Simulation summary

We ran DFT (r2SCAN) on Be2CuInTe4 [I-42m] (keeping the Be2CuGaTe4 lattice) (remark: without LO-TO splitting) and found that its highest Γ-point phonon frequency is 476 cm-1. When Ca2LaC2 [R-3m] is calculated with SevenNet-0 (machine-learned potential) (remark: doubtful: it includes the strain energy of another functional's geometry), the formation energy per atom is 0.27 eV atom⁻¹. When Y2Ni2Sn [Immm] is calculated with AM05, the density of electronic states g(E) within roughly 0.2 eV on either side of the Fermi level is 0.734 states/eV per atom. We ran SevenNet-l3i5 (machine-learned potential) on Ta5V [Cmmm] (+1.5% biaxial strain parallel to (010)) and found that its strain energy is 3.359 meV/atom and its average in-plane stress (tensile positive) is 2.109 GPa. We ran hybrid DFT (HSE06) on RbVOBr3Cl [P1] and found that its Voigt–Reuss–Hill shear modulus is 2.95 GPa, its Young's modulus (Voigt–Reuss–Hill average) is 7.39 GPa, its ω_max(Γ) of the simulation cell is 1116 cm-1, its enthalpy of mixing ΔH_mix from the C2 end members RbVOBr4 and RbVOCl4 is -1.065 meV/atom, its Voigt-Reuss-Hill Poisson ratio ν_VRH is 0.250 and its longitudinal sound velocity vl (polycrystalline) is 1.669 km s⁻¹. We ran hybrid DFT (HSE06) on WCrSi2C4 [P3m1] (keeping the WMoSi2C4 lattice) and found that its calculated VBM–CBM gap is 0.00 eV. When B20 nickel monosilicide [P2_13] (under uniaxial strain of -2.4% in the [001] direction) is calculated with DFT-PBEsol, the min. optical phonon freq. at Γ (imag. as negative) is 89.42 cm-1. We ran HSEsol on ZrRuRhGa [F-43m] (remark: without LO-TO splitting) and found that its highest Γ-point phonon frequency is 231 cm-1. Measurements on unstrained Ta2Si (I4/mcm) find a band gap of 0 eV (metallic, no gap). We ran hybrid DFT (HSE06) on Ta2Si [I4/mcm] (-1.5% biaxial strain in the (001) plane) and found that its calculated VBM–CBM gap is 0.00 eV. When Ca2HfZrP4 [P2/m] is calculated with DFT (LDA) (remark: doubtful: it includes the strain energy of another functional's geometry), the formation energy per atom is -1.33 eV atom⁻¹. We ran GAM on WPtCuZn [F-43m] (remark: without LO-TO splitting) and found that its highest Γ-point phonon frequency is 204 cm-1. We ran DFT-PBEsol on Na2Li2HfO4 [C2/m] and found that its low-frequency dielectric constant is 10.2. When V2NiPd5 [I4/mmm] is calculated with DFT (LDA) (remark: doubtful: it includes the strain energy of another functional's geometry), the formation energy per atom is -0.16 eV atom⁻¹. We ran MACE-MPA-0 (machine-learned potential) on CaAg3Ga2 [Cmmm] ((001) biaxial strain, ε∥ = +2%, ε⊥ = 0) and found that its min. optical phonon freq. at Γ (imag. as negative) is 29.77 cm-1. We ran DFT-PBEsol on Sr2CaInO [P4/mmm] and found that its min. optical phonon freq. at Γ (imag. as negative) is 76.38 cm-1, its phonon resistivity ρph perpendicular to c at room temperature is 54.67 μΩ-cm, its phonon-limited resistivity along the c axis at room temperature is 36.77 μΩ-cm, its electron-phonon interaction constant lambda is 0.278 and its electron MFP at room temperature is 7.262 nm. We ran PET-OMat-S (machine-learned potential) on MnOsAl [P4/nmm] (ε = +2% along [100], all other strain components zero) (remark: without LO-TO splitting) and found that its highest Γ-point phonon frequency is 345 cm-1. When palladium (Pd) (+1.5% biaxial strain parallel to (111)) is calculated with DFT (LDA), the (ρλ)_ab is 4.494 10⁻¹⁶ Ω m², the ρλ along the c-axis is 3.515 10⁻¹⁶ Ω m², the strain energy is 6.143 meV/atom and the average in-plane stress (tensile positive) is 4.700 GPa. When HfSi2GeO8 [Cmm2] is calculated with SCAN, the calculated VBM–CBM gap is 3.33 eV. When AlB4N5 [I-4m2] (-0.75% biaxial strain parallel to (001)) is calculated with DFT-PBEsol, the strain energy is 1.714 meV/atom and the average in-plane stress (tensile positive) is -5.550 GPa. When Zn4SSeTe2 [P-42m] is calculated with DFT (r2SCAN), the volumetric mass density is 5.276 g cm⁻³, the avg. NN distance rNN is 2.460 Å, the length of lattice vector a is 5.836 Å, the c-axis lattice parameter is 5.802 Å and the average Zn-site bond length (4 nearest neighbors) is 2.525 Å. When MgP2 [Pna2_1] is calculated with DFT-PBEsol, the transverse wave speed cT in a polycrystalline solid is 3.210 km s⁻¹ and the elastic-constant Debye temperature TD is 377.5 K. We ran DFT-PBEsol on CdIn4P4S [R3m] (remark: without LO-TO splitting) and found that its highest Γ-point phonon frequency is 326 cm-1. When Cs2SrH4 [I4/mmm] is calculated with TPSS, the calculated Eg (direct) is 3.231 eV. When Al2NP [Pmc2_1] is calculated with WC, the electron effective mass m* is 0.25 m_0. We ran r²SCAN+SOC on Pd4ZnCuAl2 [Cmmm] and found that its density of electronic states g(E) within roughly 0.4 eV on either side of the Fermi level is 0.321 states/eV per atom. We ran hybrid DFT (HSE06) on CdHg3Te4 [R3m] and found that its calculated Eg (direct) is 0.203 eV. We ran DFT (r2SCAN) on LaTi2Ir2 [I4/mmm] and found that its formation energy per atom is -0.88 eV atom⁻¹. When Hf2NiAg [Fm-3m] is calculated with DFT (r2SCAN), the volume per atom is 17.7 Å³/atom. We ran DFT-PBEsol on selenium dioxide (SeO2) [P4_12_12] and found that its ω_max(Γ) of the simulation cell is 820.2 cm-1. When zinc-blende SiGe [F-43m] (under uniaxial strain of +0.75% in the [110] direction) is calculated with WC, the volume per atom is 21.5 Å³/atom. We ran DFT (LDA) on ZrCoAs [F-43m] (-1.2% biaxial strain parallel to (001)) and found that its volume per atom is 15.3 Å³/atom. We ran DFT-PBEsol on In2GaNSb2 [P-4m2] and found that its volume per atom is 25.2 Å³/atom.